First-principles data

When stannite-type CuZn2InS4 is calculated with r2SCAN, the G-modulus is 31.4 GPa, the modulus of elasticity is 82.7 GPa, the Poisson's ratio is 0.32, the calculated density is 4.46 g/cm³, the K is 76.2 GPa and the universal anisotropy factor A_U is 0.97.
When tetragonal Au1 Cu4 Pd4 (space group I4/mmm) is calculated with r2SCAN, the G-modulus is 50.9 GPa, the modulus of elasticity is 139 GPa, the Poisson's ratio is 0.36, the calculated density is 11.7 g/cm³, the K is 171 GPa and the universal anisotropy factor A_U is 1.6.
When monoclinic C5 O1 Zr6 (space group C2/m) is calculated with r2SCAN, the G-modulus is 173 GPa, the modulus of elasticity is 413 GPa, the Poisson's ratio is 0.20, the calculated density is 6.68 g/cm³, the K is 227 GPa and the universal anisotropy factor A_U is 0.02.
We ran r2SCAN on rhombohedral B6 Co12 Tm1 (space group R-3m) and found that its G-modulus is 114 GPa, its modulus of elasticity is 292 GPa, its Poisson's ratio is 0.28, its calculated density is 8.49 g/cm³, its K is 218 GPa and its universal anisotropy factor A_U is 0.31.
When tetragonal Ca2 Ga1 Ir2 Si1 (space group P4mm) is calculated with r2SCAN, the G-modulus is 52.5 GPa, the modulus of elasticity is 128 GPa, the Poisson's ratio is 0.22, the calculated density is 7.64 g/cm³, the K is 69.8 GPa and the universal anisotropy factor A_U is 0.96.
When tetragonal Sc5 Te1 Zn2 (space group I4/mcm) is calculated with r2SCAN, the G-modulus is 44.3 GPa, the modulus of elasticity is 110 GPa, the Poisson's ratio is 0.24, the calculated density is 4.72 g/cm³, the K is 71.8 GPa and the universal anisotropy factor A_U is 0.23.
When trigonal As2 La3 Te1 (space group P-3m1) is calculated with r²SCAN+rVV10, the G-modulus is 39.1 GPa, the modulus of elasticity is 98.3 GPa, the Poisson's ratio is 0.26, the calculated density is 6.24 g/cm³, the K is 67.6 GPa and the universal anisotropy factor A_U is 1.3.
We ran r2SCAN on trigonal Au2 Ca1 Mg1 Zn2 (space group P-3m1) and found that its G-modulus is 29.2 GPa, its modulus of elasticity is 76.8 GPa, its Poisson's ratio is 0.31, its calculated density is 8.35 g/cm³, its K is 62.1 GPa and its universal anisotropy factor A_U is 0.59.